CaV2O4 (Cmcm), Cd substituting for vanadium (Cd_{V}), 1 out of 12 by PBEsol (remark: doubtful: the cells may be in different spin or electronic states, so their differences needn't come from the stated change) → energy of substitution 3.64 eV
Sr2CoTaO6 (Fm-3m), Ir substituting for Co (Ir_{Co}), 1 out of 4 by PBEsol (remark: doubtful) → energy of substitution 3.19 eV
SnSTe (R3m), Hf substituting for Sn (Hf_{Sn}) (3-fold site), 1 out of 8 by PBEsol → energy of substitution -2.27 eV
PdPtGe (P63mc), As substituting for Ge (As_{Ge}), 1 out of 12 by PET-MAD-S 1.6 (machine-learned potential) → energy of substitution 0.38 eV
Ru3CoAl4 (P4/mmm), Fe substituting for Co (Fe_{Co}), 1 out of 4 by r2SCAN → energy of substitution 0.87 eV
SnGe4Si (Pm), Sb substituting for Sn (next to 3 Ge and 1 Si), 1 in 4 by rev-vdW-DF2 (remark: doubtful: it includes the strain energy of another functional's geometry) → energy of substitution 0.42 eV
fergusonite yttrium niobate, Mn substituting for Nb (Mn_{Nb}), 1 out of 4 by r2SCAN+rVV10 → energy of substitution 5.30 eV
γ-MoC (P-6m2), Ag substituting for Mo, 1 in 18 by r2SCAN → energy of substitution 5.31 eV
In3GaAl2Sb6 (P2), Zn substituting for Al, 1 in 4 by r2SCAN → energy of substitution 0.56 eV
NiTeO (P4/nmm), Al substituting for Ni (Al_{Ni}), 1 out of 8 by r2SCAN (remark: doubtful: it relaxed to a cell whose proportions differ from the given one's by over 8%) → energy of substitution -7.13 eV
Sc3CoAl3Sn2 (P31m), Ga substituting for Al (Ga_{Al}), 1 out of 9 by PBEsol → energy of substitution 0.06 eV
Ag4CdGe2S7 (Cc), Br substituting for S (site 6 of 7), 1 in 14 by r2SCAN+rVV10 → energy of substitution 0.41 eV
Ru2GaB (P21/m), Zn substituting for Ga, 1 in 8 by PBEsol → energy of substitution 0.45 eV
Mg2GeO4 (Fd-3m), Cd substituting for Mg, 1 in 16 by r2SCAN (remark: doubtful) → energy of substitution 4.30 eV
lithium niobite (LiNbO2) (P63/mmc), Cu substituting for Nb (Cu_{Nb}), 1 out of 8 by LDA (remark: doubtful: it includes the strain energy of another functional's geometry) → energy of substitution 5.31 eV
ordered Pb3SnS3.5Se0.5 (Pmmm), In substituting for Sn (In_{Sn}), 1 out of 4 by PBEsol (remark: doubtful: it includes the strain energy of another functional's geometry) → energy of substitution 0.31 eV